Simulation summary

DFT (LDA) predicts that NbSSe (P-6m2, No. 187) has an electronic density of states near the Fermi level (within about 0.2 eV) of 0.893 states/eV per atom.

DFT-PBE gives CuO (P4<sub>2</sub>/mmc, No. 131) (+3% biaxial strain in the (001) plane) an electronic density of states near the Fermi level (within about 0.2 eV) of 0.544 states/eV per atom, a Fermi-surface average of v<sub>F</sub> of 3.060 10⁵ m/s and an E<sub>strained</sub> − E<sub>unstrained</sub> of 8.633 meV atom⁻¹.

DFT-r2SCAN predicts that Sn2Pb3Si3 (Cm) has an electronic density of states near the Fermi level (within about 0.2 eV) of 0.214 states/eV per atom.

DFT-PBEsol predicts that LiAgH<sub>2</sub>O<sub>2</sub> (Pm, No. 6) has an electronic density of states near the Fermi level (within about 0.2 eV) of 0.037 states/eV per atom.

DFT-PBE gives Zn<sub>2</sub>Sb (P4/nmm, No. 129) an electronic density of states near the Fermi level (within about 0.2 eV) of 0.351 states/eV per atom.

DFT-PBEsol predicts that Hf4N3 (I4/mmm) (+1.5% uniaxial strain along [001]) has an electronic density of states near the Fermi level (within about 0.2 eV) of 0.418 states/eV per atom, an E<sub>strained</sub> − E<sub>unstrained</sub> of 2.990 meV atom⁻¹ and a σ<sub>uniaxial</sub> (tensile > 0) of 5.231 GPa.

r²SCAN+rVV10 gives CdGeP<sub>2</sub> (R3m, No. 160) an electronic density of states near the Fermi level (within about 0.2 eV) of 0.223 states/eV per atom and a Fermi-surface average of v<sub>F</sub> of 3.494 10⁵ m/s.

rev-vdW-DF2 gives Ge2Si3C3Sn2 (P3m1) (+1.5% biaxial strain in the (0001) plane) an electronic density of states near the Fermi level (within about 0.2 eV) of 0.167 states/eV per atom, an E<sub>strained</sub> − E<sub>unstrained</sub> of 4.912 meV atom⁻¹ and an average of the two in-plane principal stresses (tension taken as positive) of 3.239 GPa.

DFT-PBE predicts that Fe3NiC4 (Cm) (on the lattice of Fe3NiB4) has an electronic density of states near the Fermi level (within about 0.2 eV) of 0.483 states/eV per atom.

rev-vdW-DF2+U predicts that Sr<sub>2</sub>Ti<sub>2</sub>Sb<sub>2</sub>OF<sub>2</sub> (I4/mmm, No. 139) has an electronic density of states near the Fermi level (within about 0.2 eV) of 0.380 states/eV per atom.

LAK predicts that Hf<sub>3</sub>Zr<sub>2</sub>C<sub>2</sub>N<sub>3</sub> (Cm, No. 8) (+3% biaxial strain in the (100) plane, other dimensions held) has an electronic density of states near the Fermi level (within about 0.2 eV) of 0.238 states/eV per atom.

WC predicts that Pt2CuPb (Fm-3m) (on the lattice of Pt2CuHg) has an electronic density of states near the Fermi level (within about 0.2 eV) of 0.478 states/eV per atom and a Fermi-surface average of v<sub>F</sub> of 7.730 10⁵ m/s.